Computed values

HSE06 gives Ba2LaTaO6 (R-3, No. 148) a calculated band gap of 5.16 eV. r2SCAN+rVV10 predicts that BaAgS5 (C2/c, No. 15) has a calculated band gap of 0.00 eV. r2SCAN gives BaRhSn4 (Cmcm, No. 63) a calculated band gap of 0.00 eV. HSE06 predicts that CaMgZn2H8 (P-3, No. 147) has a calculated band gap of 4.48 eV. HSE06 predicts that AgSCl (Cm, No. 8) has a calculated band gap of 0.55 eV. HSE06 predicts that KRhPbH6 (F-43m, No. 216) has a calculated band gap of 2.82 eV. HSE06 predicts that Li15Nb16O48 (R3, No. 146) has a calculated band gap of 0.00 eV. r2SCAN+rVV10 gives LaTl5Po4 (C2/m, No. 12) a calculated band gap of 0.80 eV. HSE06 gives RbCr3O8 (C2/m) a calculated band gap of 3.14 eV. HSE06 predicts that KCuThSeS2 (Cmcm, No. 63) has a calculated band gap of 2.76 eV. HSE06 gives Ag5F7 (P-1, No. 2) a calculated band gap of 0.78 eV. r2SCAN predicts that SrSnV2O8 (C2/c, No. 15) has a calculated band gap of 3.68 eV. HSE06 predicts that RbTaOI4 (C2, No. 5) has a calculated band gap of 1.76 eV. HSE06 gives C13H10N2O4 (P-1) a calculated band gap of 3.19 eV. r2SCAN gives TbCu2In (Fm-3m, No. 225) (remark: 4f levels left out) a calculated band gap of 0.00 eV. HSE06 gives PtGeF6 (C2/m, No. 12) a calculated band gap of 3.63 eV. r2SCAN predicts that Na10EuSn12 (I-43m, No. 217) has a calculated band gap of 0.61 eV. HSE06 predicts that Ti3IrTe6 (R-3) has a calculated band gap of 0.00 eV. r2SCAN+U gives Sr2NiPdO5 (Cmc21, No. 36) a calculated band gap of 0.44 eV. HSE06 predicts that AmMg2FeH8 (P-3m1, No. 164) has a calculated band gap of 0.36 eV. r2SCAN+rVV10 gives NbHSe2 (R3m, No. 160) a calculated band gap of 1.55 eV. HSE06 predicts that LiBaCoF6 (P21/c, No. 14) has a calculated band gap of 4.39 eV. HSE06 predicts that Cu(NO3)2·6H2O (P-1, No. 2) has a calculated band gap of 4.53 eV. HSE06 predicts that Sm3ReO8 (P21/c, No. 14) (remark: 4f levels left out) has a calculated band gap of 3.04 eV. r2SCAN+U+rVV10 predicts that CuTcBr6 (C2/m, No. 12) has a calculated band gap of 0.28 eV. HSE06 gives GeSb2Se4 (R-3m) a calculated band gap of 0.41 eV. HSE06 gives Rb2KLiBr4 (Imma) a calculated band gap of 5.36 eV. HSE06 predicts that Li2MgCdAs2 (P-4m2, No. 115) has a calculated band gap of 1.56 eV. HSE06 predicts that Li3GaSiO5 (Pna21, No. 33) has a calculated band gap of 5.74 eV. HSE06 gives TlBiMnF6 (P-31c) a calculated band gap of 4.72 eV. HSE06 predicts that Cs6AuCl5 (C2/m, No. 12) has a calculated band gap of 4.45 eV. HSE06 gives Mn3CoAs4 (P2/m, No. 10) a calculated band gap of 0.00 eV.